r2SCAN meta-GGA predicts that Rh (space group Fm-3m, No. 225) (in biaxial tension in (111), equal strains in the plane, free along its normal) (remark: run without spin, though a magnetic state lies lower at the highest stress; past the first instability in r2SCAN) has a separation r(Rh–Rh) of the neighboring atoms pulled apart most when biaxially strained by 10% of 2.956 Å, a separation r(Rh–Rh) of the neighboring atoms pulled apart most when biaxially strained by 12% of 3.010 Å, a separation r(Rh–Rh) of the neighboring atoms pulled apart most when biaxially strained by 14% of 3.063 Å and a separation r(Rh–Rh) of the neighboring atoms pulled apart most when biaxially strained by 16% of 3.117 Å.